Simulation summary

Calculations on the reaction SiH2I2* → SiH2I* + I* on Si-terminated PtSi(011) (axes b < a < c) precovered with 17.7 Pt per nm² (cell cross-section 1.58 nm^2) with rev-vdW-DF2 (remark: the saddle is mainly another motion than the bond's breaking; further bonds break past the saddle) yield a length of the breaking Si-I bond in the transition state of 2.52 Å, a magnitude of the imaginary vibrational wavenumber at the saddle point, slab kept rigid of 47 1/cm, a net Bader charge on the adsorbate in the activated complex of 0.39 e and a zero-point energy contribution to the forward activation barrier of 0.00 eV.